Simulation summary

| Crystal | Symmetry | System | Method | Remark | Result |
|---|---|---|---|---|---|
| elemental silicon-I | - | As_Si-Fᵢ pair, total spin moment of 0 μB in the +2 charge state and 1 μB in the +1 charge state | DFT-r2SCAN | one charge is never the lowest (negative U); the pair isn't bound at some charges; from an extrapolated curve; such values missed their lab check | relaxation energy (charge +1, from the geometry of charge +2) 0.08 eV; Huang Rhys factor (charge +1, from the geometry of charge +2) 4.8 |
| monoclinic zirconium(IV) oxide | P2₁/c, #14 | Ag_Zr center, total spin moment of 1 μB in the 0 charge state and 0 μB in the -1 charge state | DFT-r2SCAN | one charge is never the lowest (negative U); the same atoms are lower as another defect; from an extrapolated curve; such values missed their lab check | relaxation energy (charge 0, from the geometry of charge -1) 0.94 eV; Huang Rhys factor (charge 0, from the geometry of charge -1) 24 |
| monoclinic hafnium(IV) oxide | - | Mg_Hf-Va_O pair, O sublattice position coordinated by 3 Hf atoms, mean separation 2.08 Å, total spin magnetization 1 μB (charge state +1), 0 μB (charge state 0) | HISS | one charge is never the lowest (negative U); such values missed their lab check | relaxation energy (charge +1, from the geometry of charge 0) 1.51 eV; Huang Rhys factor (charge +1, from the geometry of charge 0) 44; effective phonon energy (charge +1, along the +1/0 configuration coordinate) 30 meV; relaxation energy (charge 0, from the geometry of charge +1) 1.66 eV; Huang Rhys factor (charge 0, from the geometry of charge +1) 45; effective phonon energy (charge 0, along the +1/0 configuration coordinate) 33 meV |
| wurtzite gallium mononitride | - | Be_Ga-Zn_Ga pair, total spin moment of 0 μB in the 0 charge state and 1 μB in the -1 charge state | HISS | one charge is never the lowest (negative U); a lower electronic state was found; from an extrapolated curve; such values missed their lab check | relaxation energy (charge -1, from the geometry of charge 0) 4.29 eV |
| 3C-carborundum | F4̄3m, #216 | Mn_Si center, total spin moment of 3 μB in the 0 charge state and 4 μB in the -1 charge state | HISS | such values missed their lab check | relaxation energy (charge 0, from the geometry of charge -1) 0.33 eV; Huang Rhys factor (charge 0, from the geometry of charge -1) 5.2; effective phonon energy (charge 0, along the 0/-1 configuration coordinate) 55 meV; relaxation energy (charge -1, from the geometry of charge 0) 0.35 eV; Huang Rhys factor (charge -1, from the geometry of charge 0) 5.5; effective phonon energy (charge -1, along the 0/-1 configuration coordinate) 57 meV |
| InGaZnO₄ (indium gallium zinc oxide) | P2/m, #10 | Ga_Zn-Oᵢ pair, ordered cations, spin moment of 0 μB in the +1 charge state and 1 μB in the 0 charge state, with the +1 state in a metastable geometry | DD-r2SCAN | a lower electronic state was found; one charge is never the lowest (negative U); the pair isn't bound at some charges; such values missed their lab check | relaxation energy (charge +1, from the geometry of charge 0) 2.97 eV |
| α-aluminum(III) oxide | - | C_O-Hᵢ pair, spin magnetic moments of 1 and 0 μB in charge states +2 and +1, respectively, metastable in charge state +2 | DFT-r2SCAN | one charge is never the lowest (negative U); such values missed their lab check | relaxation energy (charge +2, from the geometry of charge +1) 1.53 eV; Huang Rhys factor (charge +2, from the geometry of charge +1) 22; effective phonon energy (charge +2, along the +2/+1 configuration coordinate) 62 meV; relaxation energy (charge +1, from the geometry of charge +2) 1.99 eV; Huang Rhys factor (charge +1, from the geometry of charge +2) 28; effective phonon energy (charge +1, along the +2/+1 configuration coordinate) 66 meV |
| rock-salt magnesium monoxide | - | Fe_Mg center, total spin moment of 5 μB in the +1 charge state and 4 μB in the 0 charge state | DD-r2SCAN | such values missed their lab check | relaxation energy (charge +1, from the geometry of charge 0) 1.32 eV; Huang Rhys factor (charge +1, from the geometry of charge 0) 16; effective phonon energy (charge +1, along the +1/0 configuration coordinate) 77 meV; relaxation energy (charge 0, from the geometry of charge +1) 1.34 eV; Huang Rhys factor (charge 0, from the geometry of charge +1) 17; effective phonon energy (charge 0, along the +1/0 configuration coordinate) 76 meV |
| wurtzite aluminium nitride | P6₃mc, #186 | Va_Al-Va_N pair, total spin moment of 0 μB in the 0 charge state and 1 μB in the -1 charge state | DFT-HSE06 | a lower electronic state was found; such values missed their lab check | relaxation energy (charge 0, from the geometry of charge -1) 1.22 eV; Huang Rhys factor (charge 0, from the geometry of charge -1) 35; effective phonon energy (charge 0, along the 0/-1 configuration coordinate) 31 meV; relaxation energy (charge -1, from the geometry of charge 0) 1.44 eV; Huang Rhys factor (charge -1, from the geometry of charge 0) 37; effective phonon energy (charge -1, along the 0/-1 configuration coordinate) 35 meV |
| beta-trisilicon tetranitride | - | Ge_Si-Ge_Si pair, spin magnetic moments of 1 and 0 μB in charge states -1 and -2, respectively, metastable in charge state -2 | DD-r2SCAN | one charge is never the lowest (negative U); such values missed their lab check | relaxation energy (charge -1, from the geometry of charge -2) 1.63 eV; Huang Rhys factor (charge -1, from the geometry of charge -2) 38; effective phonon energy (charge -1, along the -1/-2 configuration coordinate) 39 meV; relaxation energy (charge -2, from the geometry of charge -1) 1.38 eV; Huang Rhys factor (charge -2, from the geometry of charge -1) 29; effective phonon energy (charge -2, along the -1/-2 configuration coordinate) 43 meV |
| C-type yttrium sesquioxide | - | Ni_Y center, 6-fold O-coordinated Y site, mean distance 2.28 Å, total magnetic moment 1 μB for q = +2 and 0 μB for q = +1, metastable configuration for q = +2 | DFT-HSE06 | the same atoms are lower as another defect; from an extrapolated curve; such values missed their lab check | relaxation energy (charge +2, from the geometry of charge +1) 0.90 eV; Huang Rhys factor (charge +2, from the geometry of charge +1) 24 |
| wurtzite BeO | P63mc | B on Be's site, net spin 0 μB at charge -3 and 1 μB at charge -4, in a metastable form at charge -4 | DFT-HSE06 | the same atoms are lower as another defect; an unsure charge correction; such values missed their lab check | relaxation energy (charge -3, from the geometry of charge -4) 2.22 eV; relaxation energy (charge -4, from the geometry of charge -3) 1.90 eV |
| quartz (silicon(IV) oxide) | P3₂21, #154 | P_Si-Va_Si pair, spin magnetic moments of 1 and 0 μB in charge states -2 and -3, respectively, metastable in charge state -2 | DFT-r2SCAN | one charge is never the lowest (negative U); an unsure charge correction; less sure for a partly filled level; such values missed their lab check | relaxation energy (charge -2, from the geometry of charge -3) 0.81 eV; Huang Rhys factor (charge -2, from the geometry of charge -3) 23; effective phonon energy (charge -2, along the -2/-3 configuration coordinate) 23 meV; relaxation energy (charge -3, from the geometry of charge -2) 0.94 eV; Huang Rhys factor (charge -3, from the geometry of charge -2) 25; effective phonon energy (charge -3, along the -2/-3 configuration coordinate) 27 meV |
| anatase (titanium(IV) oxide) | - | Zn_Ti center, total spin moment of 2 μB in the +2 charge state and 1 μB in the +1 charge state | HISS | the same atoms are lower as another defect; from an extrapolated curve; such values missed their lab check | relaxation energy (charge +2, from the geometry of charge +1) 1.49 eV; Huang Rhys factor (charge +2, from the geometry of charge +1) 32 |
| beta-gallium sesquioxide | - | S_O-Va_Ga pair, Ga site: 4-fold O coordination, mean distance 1.84 Å, O site: 3-fold Ga coordination, mean distance 1.91 Å, net moment 0 μB (q = -1) and 1 μB (q = -2), metastable geometry for q = -1 | HISS | the same atoms are lower as another defect; a lower electronic state was found; one charge is never the lowest (negative U); such values missed their lab check | relaxation energy (charge -1, from the geometry of charge -2) 2.69 eV |
| diamond (carbon) | - | Be_C-Va_C pair, total spin moment of 0 μB in the 0 charge state and 1 μB in the -1 charge state | HISS | such values missed their lab check | relaxation energy (charge 0, from the geometry of charge -1) 0.37 eV; Huang Rhys factor (charge 0, from the geometry of charge -1) 6.4; effective phonon energy (charge 0, along the 0/-1 configuration coordinate) 58 meV; relaxation energy (charge -1, from the geometry of charge 0) 0.36 eV; Huang Rhys factor (charge -1, from the geometry of charge 0) 5.1; effective phonon energy (charge -1, along the 0/-1 configuration coordinate) 71 meV |